According to PBEsol, P at the (114)[1-10] Σ9 STGB of fcc Ir (0.8 at/nm² of solute) (remark: the same calculation in r2SCAN missed its lab check; a lower structure may exist) has a min. E_seg, E(most stable segregation site) − E(most stable site in bulk Ir) of -2.12 eV.

According to RPBE, Th diffusion along the coincidence interface of Ir(111) with N-terminated WC-type TaN(0001) (matched at 16:13 surface cells, rotated by 13.9°, TaN strained by 2.7% and 2.7%) (remark: the same calculation in r2SCAN missed its lab check; an idealized interface) has an E_seg relative to the most stable bulk Ir site (negative = bound) of -5.12 eV.

At the PBEsol level, Th diffusion along the coincidence interface of Ir(111) with N-terminated wurtzite AlN(000-1) (domain-matched at 4:3 surface unit cells, 30° twist, AlN carrying strains of 1% and 1%) (remark: the same calculation in r2SCAN missed its lab check; an idealized interface) shows an E_seg relative to the most stable bulk Ir site (negative = bound) of -4.35 eV.

At the r2SCAN level, Co diffusion along the coincidence interface of Ir(111) with Ti-terminated TiN(111) (matched at 16:13 surface cells, rotated by 13.9°, TiN strained by 0.8% and 0.8%) (remark: this method missed its lab check; an idealized interface) shows an E_seg relative to the most stable bulk Ir site (negative = bound) of -0.10 eV.